With LAK + Boltzmann transport, we obtain for annealed fcc Ir(111) surface with 7.8 randomly deposited H atoms per nm² (2 structures sampled and averaged, surface repeat unit of 102 Å²) (remark: the same calculation in r2SCAN missed its lab check) a drift-momentum loss fraction 1 − p on electron scattering (specular = 0) of 0.799 and a one surface's contribution to (ρ − ρ0)d in a thick film of 4.73 μΩ cm nm.
Calculations on MnP-type NiSi(010) with one N adatom per surface cell (surface unit cell of area 114 Å²) with PBEsol + Boltzmann transport (remark: the same calculation in r2SCAN missed its lab check on pure metals) yield a drift-momentum loss fraction 1 − p on electron scattering (specular = 0) of 0.731, a resistivity increase due to surface scattering times film thickness, per surface, for thick films, averaged over the direction of current flow of 15.89 μΩ cm nm, a resistivity increase due to surface scattering times film thickness, per surface, for thick films carrying current along [100] of 12.76 μΩ cm nm, a resistivity increase due to surface scattering times film thickness, per surface, for thick films carrying current along [001] of 19.03 μΩ cm nm, a cross section for diffuse scattering per defect of 38.4 Å² and an added resistivity × thickness versus the clean surface, scaled to one defect per nm² of 8.36 μΩ cm nm.
Calculations on CsCl-type RhAl(110) with one surface Al vacancy per cell (100 Å² surface cell) with LAK + Boltzmann transport (remark: the same calculation in r2SCAN missed its lab check on pure metals; a wider cell would probably scatter more) yield a drift-momentum loss fraction 1 − p on electron scattering (specular = 0) of 0.291, a resistivity increase due to surface scattering times film thickness, per surface, for thick films, averaged over the direction of current flow of 8.51 μΩ cm nm, a resistivity increase due to surface scattering times film thickness, per surface, for thick films carrying current along [001] of 9.26 μΩ cm nm, a resistivity increase due to surface scattering times film thickness, per surface, for thick films carrying current along [1-10] of 7.93 μΩ cm nm, a cross section for diffuse scattering per defect of 19.2 Å² and an added resistivity × thickness versus the clean surface, scaled to one defect per nm² of 5.61 μΩ cm nm.
Calculations on fcc Cu(110) with one surface Cu vacancy per cell (surface unit cell of area 108 Å²) with LAK + Boltzmann transport (remark: the same calculation in r2SCAN missed its lab check) yield a drift-momentum loss fraction 1 − p on electron scattering (specular = 0) of 0.175, a resistivity increase due to surface scattering times film thickness, per surface, for thick films, averaged over the direction of current flow of 2.30 μΩ cm nm, a resistivity increase due to surface scattering times film thickness, per surface, for thick films carrying current along [1-10] of 1.52 μΩ cm nm, a resistivity increase due to surface scattering times film thickness, per surface, for thick films carrying current along [001] of 3.09 μΩ cm nm, a cross section for diffuse scattering per defect of 7.0 Å² and an added resistivity × thickness versus the clean surface, scaled to one defect per nm² of 0.92 μΩ cm nm.
With LAK + Boltzmann transport, we obtain for CsCl-type OsAl(110) roughened by a half-monolayer strip of its own atoms between two straight steps (steps spaced roughly 12.7 Å apart, supercell area A = 76 Å²) (remark: the same calculation in r2SCAN missed its lab check on pure metals; the bare face reconstructs in a wider cell) a drift-momentum loss fraction 1 − p on electron scattering (specular = 0) of 0.681, a resistivity increase due to surface scattering times film thickness, per surface, for thick films, averaged over the direction of current flow of 7.54 μΩ cm nm, a thick-film resistivity increase times thickness per surface for current along [001], parallel to the steps of 1.69 μΩ cm nm and a thick-film resistivity increase times thickness per surface for current along [1-10], perpendicular to the steps of 13.38 μΩ cm nm.
With r2SCAN + Boltzmann transport, we obtain for bcc Mo(110) under a thin melt-quenched Ta layer (layer atom density 28 per nm², sample mean (N = 2), simulation cell area 112 Å²) (remark: this method missed its lab check; a learned potential made the layer; so thin a layer can crystallize, which makes the result depend on the cell; the samples are probably one ordered structure) a drift-momentum loss fraction 1 − p on electron scattering (specular = 0) of 0.089, a resistivity increase due to surface scattering times film thickness, per surface, for thick films, averaged over the direction of current flow of 0.93 μΩ cm nm, a resistivity increase due to surface scattering times film thickness, per surface, for thick films carrying current along [001] of 1.08 μΩ cm nm and a resistivity increase due to surface scattering times film thickness, per surface, for thick films carrying current along [1-10] of 0.79 μΩ cm nm.
With LAK + Boltzmann transport, we obtain for MoSi₂(101)-Si (C11b), flat clean surface (cut leaving the top layer 0.98 Å over a (Si) layer, smallest surface repeat unit) (remark: the same calculation in r2SCAN missed its lab check on pure metals) a drift-momentum loss fraction 1 − p on electron scattering (specular = 0) of 0.562, a resistivity increase due to surface scattering times film thickness, per surface, for thick films, averaged over the direction of current flow of 71.41 μΩ cm nm, a resistivity increase due to surface scattering times film thickness, per surface, for thick films carrying current along [010] of 3.62 μΩ cm nm, a resistivity increase due to surface scattering times film thickness, per surface, for thick films carrying current along [10-1] of 136.27 μΩ cm nm, a drift-momentum loss fraction 1 − p on electron scattering, as calculated before relaxation (specular = 0) of 0.561 and an excess resistivity × film thickness per surface, thick-film limit, assuming completely diffuse surface scattering of 127.16 μΩ cm nm.
With r2SCAN + Boltzmann transport, we obtain for F-covered hcp Ru(0001), 7.9 F atoms nm⁻², random deposition followed by annealing (2 structures sampled and averaged, surface repeat unit of 101 Å²) (remark: this method missed its lab check) a drift-momentum loss fraction 1 − p on electron scattering (specular = 0) of 0.492 and a one surface's contribution to (ρ − ρ0)d in a thick film of 3.52 μΩ cm nm.
With LAK + Boltzmann transport, we obtain for melt-quenched TiN thin film on CsCl-type OsAl(110) (layer atom density 43 per nm², sample mean (N = 2), simulation cell area 102 Å²) (remark: the same calculation in r2SCAN missed its lab check on pure metals; a learned potential made the layer; the bare face reconstructs in this cell; so thin a layer can crystallize, which makes the result depend on the cell) a drift-momentum loss fraction 1 − p on electron scattering (specular = 0) of 0.610, a resistivity increase due to surface scattering times film thickness, per surface, for thick films, averaged over the direction of current flow of 6.75 μΩ cm nm, a resistivity increase due to surface scattering times film thickness, per surface, for thick films carrying current along [001] of 2.98 μΩ cm nm and a resistivity increase due to surface scattering times film thickness, per surface, for thick films carrying current along [1-10] of 10.53 μΩ cm nm.
With LAK + Boltzmann transport, we obtain for P-3m1 Pt2Al3(01-12) with one adsorbed Cl atom per cell (surface unit cell of area 151 Å²) (remark: the same calculation in r2SCAN missed its lab check on pure metals) a drift-momentum loss fraction 1 − p on electron scattering (specular = 0) of 0.559, a resistivity increase due to surface scattering times film thickness, per surface, for thick films, averaged over the direction of current flow of 16.30 μΩ cm nm, a resistivity increase due to surface scattering times film thickness, per surface, for thick films carrying current along [2-1-10] of 4.13 μΩ cm nm, a resistivity increase due to surface scattering times film thickness, per surface, for thick films carrying current along [01-1-1] of 28.57 μΩ cm nm, a cross section for diffuse scattering per defect of 5.3 Å² and an added resistivity × thickness versus the clean surface, scaled to one defect per nm² of 1.54 μΩ cm nm.
With PBEsol + Boltzmann transport, we obtain for Mo/Si-terminated A15 Mo3Si(100) under a thin melt-quenched SiO2 layer (layer atom density 38 per nm², sample mean (N = 2), simulation cell area 95 Å²) (remark: the same calculation in r2SCAN missed its lab check on pure metals; a learned potential made the layer) a drift-momentum loss fraction 1 − p on electron scattering (specular = 0) of 0.541, a resistivity increase due to surface scattering times film thickness, per surface, for thick films, averaged over the direction of current flow of 10.74 μΩ cm nm, a product of film thickness and extra resistivity from each surface of a thick film, along the less resistive of two surface axes at right angles of 10.40 μΩ cm nm and a thick-film (ρ − ρ_bulk)·d per surface for current along the more resistive of two perpendicular in-plane axes of 11.07 μΩ cm nm.
Calculations on CsCl-type RuAl(110) with one adsorbed Cl atom per cell (101 Å² surface cell) with LAK + Boltzmann transport (remark: the same calculation in r2SCAN missed its lab check on pure metals) yield a drift-momentum loss fraction 1 − p on electron scattering (specular = 0) of 0.522, a resistivity increase due to surface scattering times film thickness, per surface, for thick films, averaged over the direction of current flow of 5.72 μΩ cm nm, a resistivity increase due to surface scattering times film thickness, per surface, for thick films carrying current along [001] of 1.71 μΩ cm nm, a resistivity increase due to surface scattering times film thickness, per surface, for thick films carrying current along [1-10] of 9.74 μΩ cm nm, a cross section for diffuse scattering per defect of 11.5 Å² and an added resistivity × thickness versus the clean surface, scaled to one defect per nm² of 1.26 μΩ cm nm.
Calculations on the (010) face of NiSi in the MnP structure beneath a thin tantalum layer quenched from the melt (layer atom density 26 per nm², sample mean (N = 2), simulation cell area 114 Å²) with LAK + Boltzmann transport (remark: the same calculation in r2SCAN missed its lab check on pure metals; a learned potential made the layer; so thin a layer can crystallize, which makes the result depend on the cell) yield a drift-momentum loss fraction 1 − p on electron scattering (specular = 0) of 0.840, a resistivity increase due to surface scattering times film thickness, per surface, for thick films, averaged over the direction of current flow of 18.27 μΩ cm nm, a resistivity increase due to surface scattering times film thickness, per surface, for thick films carrying current along [100] of 14.03 μΩ cm nm and a resistivity increase due to surface scattering times film thickness, per surface, for thick films carrying current along [001] of 22.52 μΩ cm nm.
With PBEsol + Boltzmann transport, we obtain for SiC/Cu(110) interface with fcc Cu and a thin melt-quenched SiC layer (layer atom density 44 per nm², sample mean (N = 2), simulation cell area 108 Å²) (remark: the same calculation in r2SCAN missed its lab check; a learned potential made the layer) a drift-momentum loss fraction 1 − p on electron scattering (specular = 0) of 0.978, a resistivity increase due to surface scattering times film thickness, per surface, for thick films, averaged over the direction of current flow of 12.82 μΩ cm nm, a resistivity increase due to surface scattering times film thickness, per surface, for thick films carrying current along [1-10] of 13.22 μΩ cm nm and a resistivity increase due to surface scattering times film thickness, per surface, for thick films carrying current along [001] of 12.43 μΩ cm nm.
Calculations on pristine Si-terminated (100) surface of MnP-type IrSi (cut leaving the top layer 0.76 Å over a (Si) layer, smallest surface repeat unit) with r2SCAN + Boltzmann transport (remark: this method missed its lab check on pure metals) yield a drift-momentum loss fraction 1 − p on electron scattering (specular = 0) of 0.653, a resistivity increase due to surface scattering times film thickness, per surface, for thick films, averaged over the direction of current flow of 14.06 μΩ cm nm, a resistivity increase due to surface scattering times film thickness, per surface, for thick films carrying current along [010] of 1.49 μΩ cm nm, a resistivity increase due to surface scattering times film thickness, per surface, for thick films carrying current along [001] of 26.68 μΩ cm nm, a drift-momentum loss fraction 1 − p on electron scattering, as calculated before relaxation (specular = 0) of 0.755 and an excess resistivity × film thickness per surface, thick-film limit, assuming completely diffuse surface scattering of 21.54 μΩ cm nm.
With LAK + Boltzmann transport, we obtain for Ir-terminated CsCl-type IrAl(111) with a flat, clean surface (primitive surface cell) (remark: the same calculation in r2SCAN missed its lab check on pure metals) a drift-momentum loss fraction 1 − p on electron scattering (specular = 0) of 0.704, a one surface's contribution to (ρ − ρ0)d in a thick film of 34.37 μΩ cm nm, a drift-momentum loss fraction 1 − p on electron scattering, as calculated before relaxation (specular = 0) of 0.703 and an excess resistivity × film thickness per surface, thick-film limit, assuming completely diffuse surface scattering of 48.85 μΩ cm nm.
With LAK + Boltzmann transport, we obtain for bcc Mo(110) with 3.6 Cl atoms per nm², deposited at random and annealed (mean of 2 samples, 112 Å² surface cell) (remark: the same calculation in r2SCAN missed its lab check) a drift-momentum loss fraction 1 − p on electron scattering (specular = 0) of 0.524, a resistivity increase due to surface scattering times film thickness, per surface, for thick films, averaged over the direction of current flow of 5.70 μΩ cm nm, a resistivity increase due to surface scattering times film thickness, per surface, for thick films carrying current along [001] of 6.39 μΩ cm nm and a resistivity increase due to surface scattering times film thickness, per surface, for thick films carrying current along [1-10] of 5.01 μΩ cm nm.
Calculations on F-adsorbed fcc Rh(110), 1 F atom per simulation cell (surface unit cell of area 123 Å²) with r2SCAN + Boltzmann transport (remark: this method missed its lab check) yield a drift-momentum loss fraction 1 − p on electron scattering (specular = 0) of 0.574, a resistivity increase due to surface scattering times film thickness, per surface, for thick films, averaged over the direction of current flow of 3.42 μΩ cm nm, a resistivity increase due to surface scattering times film thickness, per surface, for thick films carrying current along [1-10] of 2.66 μΩ cm nm, a resistivity increase due to surface scattering times film thickness, per surface, for thick films carrying current along [001] of 4.19 μΩ cm nm, a cross section for diffuse scattering per defect of 8.1 Å² and an added resistivity × thickness versus the clean surface, scaled to one defect per nm² of 0.48 μΩ cm nm.
With r2SCAN + Boltzmann transport, we obtain for Al₅Mo(0001)-Al (R-3c), flat clean surface (1×1 surface unit cell) (remark: this method missed its lab check on pure metals) a drift-momentum loss fraction 1 − p on electron scattering (specular = 0) of 0.430, a one surface's contribution to (ρ − ρ0)d in a thick film of 20.40 μΩ cm nm, a drift-momentum loss fraction 1 − p on electron scattering, as calculated before relaxation (specular = 0) of 0.443 and an excess resistivity × film thickness per surface, thick-film limit, assuming completely diffuse surface scattering of 47.50 μΩ cm nm.
With LAK + Boltzmann transport, we obtain for clean NiAl(110) surface (CsCl-type structure) (1×1 surface unit cell) (remark: the same calculation in r2SCAN missed its lab check on pure metals) a drift-momentum loss fraction 1 − p on electron scattering (specular = 0) of 0.228, a resistivity increase due to surface scattering times film thickness, per surface, for thick films, averaged over the direction of current flow of 3.18 μΩ cm nm, a resistivity increase due to surface scattering times film thickness, per surface, for thick films carrying current along [001] of 2.64 μΩ cm nm, a resistivity increase due to surface scattering times film thickness, per surface, for thick films carrying current along [1-10] of 3.72 μΩ cm nm, a drift-momentum loss fraction 1 − p on electron scattering, as calculated before relaxation (specular = 0) of 0.185 and an excess resistivity × film thickness per surface, thick-film limit, assuming completely diffuse surface scattering of 13.92 μΩ cm nm.
With LAK + Boltzmann transport, we obtain for Al-terminated θ-CuAl2(110) with 4.3 Cl atoms per nm², deposited at random and annealed (mean of 2 samples, cut with its top layer 1.35 Å above the next (Al) layer, termination variant 1, 163 Å² surface cell) (remark: the same calculation in r2SCAN missed its lab check on pure metals) a drift-momentum loss fraction 1 − p on electron scattering (specular = 0) of 0.696, a resistivity increase due to surface scattering times film thickness, per surface, for thick films, averaged over the direction of current flow of 9.35 μΩ cm nm, a resistivity increase due to surface scattering times film thickness, per surface, for thick films carrying current along [001] of 8.83 μΩ cm nm and a resistivity increase due to surface scattering times film thickness, per surface, for thick films carrying current along [1-10] of 9.88 μΩ cm nm.
Calculations on Al-terminated C15 Al2Y(111) with a flat, clean surface (cut leaving the top layer 1.70 Å over a (Y) layer, smallest surface repeat unit) with LAK + Boltzmann transport (remark: the same calculation in r2SCAN missed its lab check on pure metals) yield a drift-momentum loss fraction 1 − p on electron scattering (specular = 0) of 0.520, a one surface's contribution to (ρ − ρ0)d in a thick film of 17.25 μΩ cm nm, a drift-momentum loss fraction 1 − p on electron scattering, as calculated before relaxation (specular = 0) of 0.527 and an excess resistivity × film thickness per surface, thick-film limit, assuming completely diffuse surface scattering of 33.17 μΩ cm nm.
Calculations on SiC/Rh(111) interface with fcc Rh and a thin melt-quenched SiC layer (layer atom density 44 per nm², sample mean (N = 2), simulation cell area 100 Å²) with PBEsol + Boltzmann transport (remark: the same calculation in r2SCAN missed its lab check; a learned potential made the layer) yield a drift-momentum loss fraction 1 − p on electron scattering (specular = 0) of 0.865 and a one surface's contribution to (ρ − ρ0)d in a thick film of 4.52 μΩ cm nm.
With PBEsol + Boltzmann transport, we obtain for bcc molybdenum (110) surface beneath a thin SiO₂ film quenched from the melt (layer atom density 40 per nm², sample mean (N = 2), simulation cell area 112 Å²) (remark: the same calculation in r2SCAN missed its lab check; a learned potential made the layer) a drift-momentum loss fraction 1 − p on electron scattering (specular = 0) of 0.731, a resistivity increase due to surface scattering times film thickness, per surface, for thick films, averaged over the direction of current flow of 7.50 μΩ cm nm, a resistivity increase due to surface scattering times film thickness, per surface, for thick films carrying current along [001] of 8.67 μΩ cm nm and a resistivity increase due to surface scattering times film thickness, per surface, for thick films carrying current along [1-10] of 6.31 μΩ cm nm.
With PBEsol + spin-orbit coupling + Boltzmann transport, we obtain for melt-quenched SiOCH thin film on CsCl-type IrAl(110) (layer atom density 54 per nm², sample mean (N = 2), simulation cell area 101 Å²) (remark: the same calculation in r2SCAN missed its lab check on pure metals; a learned potential made the layer; a wider cell would probably scatter more) a drift-momentum loss fraction 1 − p on electron scattering (specular = 0) of 0.377, a resistivity increase due to surface scattering times film thickness, per surface, for thick films, averaged over the direction of current flow of 16.37 μΩ cm nm, a resistivity increase due to surface scattering times film thickness, per surface, for thick films carrying current along [001] of 11.47 μΩ cm nm and a resistivity increase due to surface scattering times film thickness, per surface, for thick films carrying current along [1-10] of 21.13 μΩ cm nm.
Calculations on P21/m AuAl(010) roughened by a half-monolayer strip of its own atoms between two straight steps (steps about 12.7 Å apart, 160 Å² surface cell, cell with β = 92°) with LAK + Boltzmann transport (remark: the same calculation in r2SCAN missed its lab check on pure metals) yield a drift-momentum loss fraction 1 − p on electron scattering (specular = 0) of 0.635, a resistivity increase due to surface scattering times film thickness, per surface, for thick films, averaged over the direction of current flow of 12.96 μΩ cm nm, a thick-film resistivity increase times thickness per surface for current along [100], parallel to the steps of 15.39 μΩ cm nm and an added resistivity times thickness per surface of a thick film (current perpendicular to [100], across the steps) of 10.39 μΩ cm nm.
With PBEsol + Boltzmann transport, we obtain for CsCl-type ScAl(110) with one C adatom per surface cell (surface unit cell of area 128 Å²) (remark: the same calculation in r2SCAN missed its lab check on pure metals; the bare face reconstructs in this cell; includes a change of the whole surface's reconstruction) a drift-momentum loss fraction 1 − p on electron scattering (specular = 0) of 0.300, a resistivity increase due to surface scattering times film thickness, per surface, for thick films, averaged over the direction of current flow of 11.37 μΩ cm nm, a resistivity increase due to surface scattering times film thickness, per surface, for thick films carrying current along [001] of 11.37 μΩ cm nm, a resistivity increase due to surface scattering times film thickness, per surface, for thick films carrying current along [1-10] of 11.38 μΩ cm nm, a cross section for diffuse scattering per defect of 32.7 Å² and an added resistivity × thickness versus the clean surface, scaled to one defect per nm² of 12.40 μΩ cm nm.
With PBEsol + Boltzmann transport, we obtain for fluorite PtAl2(110) with one adsorbed Cl atom per cell (148 Å² surface cell) (remark: the same calculation in r2SCAN missed its lab check on pure metals) a drift-momentum loss fraction 1 − p on electron scattering (specular = 0) of 0.450, a resistivity increase due to surface scattering times film thickness, per surface, for thick films, averaged over the direction of current flow of 6.53 μΩ cm nm, a resistivity increase due to surface scattering times film thickness, per surface, for thick films carrying current along [1-10] of 5.52 μΩ cm nm, a resistivity increase due to surface scattering times film thickness, per surface, for thick films carrying current along [001] of 7.54 μΩ cm nm, a cross section for diffuse scattering per defect of 13.7 Å² and an added resistivity × thickness versus the clean surface, scaled to one defect per nm² of 1.98 μΩ cm nm.
With PBEsol + spin-orbit coupling + Boltzmann transport, we obtain for fcc Ir(111) under a thin melt-quenched IrO2 layer (layer of 41 atoms per nm², mean of 2 samples, 102 Å² surface cell) (remark: the same calculation in r2SCAN missed its lab check; a learned potential made the layer) a drift-momentum loss fraction 1 − p on electron scattering (specular = 0) of 0.823 and a one surface's contribution to (ρ − ρ0)d in a thick film of 5.13 μΩ cm nm.
With PBEsol + Boltzmann transport, we obtain for I4/mmm Pt2Si(112) under a thin melt-quenched TiN layer (layer atom density 44 per nm², sample mean (N = 2), simulation cell area 137 Å²) (remark: the same calculation in r2SCAN missed its lab check on pure metals; a learned potential made the layer; so thin a layer can crystallize, which makes the result depend on the cell) a drift-momentum loss fraction 1 − p on electron scattering (specular = 0) of 0.955, a resistivity increase due to surface scattering times film thickness, per surface, for thick films, averaged over the direction of current flow of 28.85 μΩ cm nm, a resistivity increase due to surface scattering times film thickness, per surface, for thick films carrying current along [11-1] of 25.80 μΩ cm nm and a resistivity increase due to surface scattering times film thickness, per surface, for thick films carrying current along [1-10] of 31.83 μΩ cm nm.
Calculations on fcc Cu(100) with a thin Ru capping layer prepared by melt-quenching (layer atom density 30 per nm², sample mean (N = 2), simulation cell area 102 Å²) with r2SCAN + Boltzmann transport (remark: this method missed its lab check; a learned potential made the layer; so thin a layer can crystallize, which makes the result depend on the cell) yield a drift-momentum loss fraction 1 − p on electron scattering (specular = 0) of 0.923 and a one surface's contribution to (ρ − ρ0)d in a thick film of 10.54 μΩ cm nm.
With r2SCAN + Boltzmann transport, we obtain for C54 TiSi2(001) with 8.3 F atoms per nm², deposited at random and annealed (mean of 2 samples, 157 Å² surface cell, with a the shortest axis and c the longest) (remark: this method missed its lab check on pure metals; the bare face reconstructs in this cell) a drift-momentum loss fraction 1 − p on electron scattering (specular = 0) of 0.574, a resistivity increase due to surface scattering times film thickness, per surface, for thick films, averaged over the direction of current flow of 9.43 μΩ cm nm, a resistivity increase due to surface scattering times film thickness, per surface, for thick films carrying current along [100] of 10.32 μΩ cm nm and a resistivity increase due to surface scattering times film thickness, per surface, for thick films carrying current along [010] of 8.53 μΩ cm nm.